Simulation summary

According to HSE06 ΔSCF on r²SCAN geometries, an In atom (with a share of the trapped electrons; neighbours O at 2.13, 2.15 and 2.25 Å; nearest metal Zn at 2.82 Å; 5.15 Å from the defect) at an O vacancy holding one H (charge -1; as H on metal; the missing O was bonded to 2 In and 1 Zn; nearest metals In at 1.9 Å, Zn at 2.1 Å, In at 2.2 Å, In at 3.2 Å and Zn at 3.6 Å) in amorphous In-Zn-O with In:Zn = 1:1 (remark: not checked against measurements; a learned potential made the glass; the structure isn't a minimum in HSE06; it may ionize in a larger cell; metals trap two of the electrons, and in HSE06 such forms are almost never as stable as charge +1; without the cell's charged background, about 0.2 eV higher per unit of positive charge) has an E_B(In 3d) − ⟨E_B(In 3d, defect-free film)⟩ of -0.63 eV.
At the transition-state theory on rev-vdW-DF2//r²SCAN+rVV10 level, the reaction O-H* + SiH3Me → O-SiH2Me* + H2 (first ligand exchange) on amorphous SiO2 with 4.1 OH per nm² (1.45 nm² cell) (remark: r2SCAN+rVV10 missed its lab check on barriers; one patch of a glass that a learned potential made) shows a log10 reaction rate (s⁻¹ per free site, from the gas, 1 Torr, 100 °C) of -10.9, a log10 reaction rate (s⁻¹ per free site, from the gas, 1 Torr, 200 °C) of -8.4, a log10 reaction rate (s⁻¹ per free site, from the gas, 1 Torr, 300 °C) of -6.7, a log10 reaction rate (s⁻¹ per free site, from the gas, 1 Torr, 400 °C) of -5.5, a lg(k/s⁻¹) for passage over the barrier from the adsorbed state at 100 °C of -6.9 and a lg(k/s⁻¹) for passage over the barrier from the adsorbed state at 200 °C of -3.1.
At the transition-state theory on r²SCAN+rVV10 level, the reaction MoCl5 → MoCl5* (between the inhibitors) at a full inhibitor layer of butylamine (bound by BuNH2 → C4H10N* + ½ H2; 5.9 per nm²), less one molecule per cell, on clean Mo(110) surface (10 Pa gas pressure, 1.54 nm² cell) (remark: not checked against measurements; from a constrained structure, not a true saddle; the adsorbed precursor is ionized, so this holds only at about one per cell; the top may be a constrained point on the way into the layer; with estimated vibrations) shows a common logarithm of the net per-site reaction rate in s⁻¹ at 250 °C, competition from other reactions ignored of 4.1, a common logarithm of the net per-site reaction rate in s⁻¹ at 400 °C, competition from other reactions ignored of 4.1 and a common logarithm of the net per-site reaction rate in s⁻¹ at 550 °C, competition from other reactions ignored of 4.0.
At the PBEsol ΔSCF on r²SCAN+rVV10 geometries level, a surface Cu atom (bonded to 9 Cu, and to Co of the adsorbate; level with the adsorbate-free surface's top heavy atom) beside intact adsorbed CoCp(CO)2 on clean Cu(111) surface (θ = 1.14 nm⁻²) (remark: its lab check passed, but had no case like this) shows a Cu 2p3/2 binding energy (referenced to the Fermi level, calibrated to one measured line) of 932.60 eV and a ΔBE(Cu 2p3/2) vs. the substrate peak of -0.22 eV.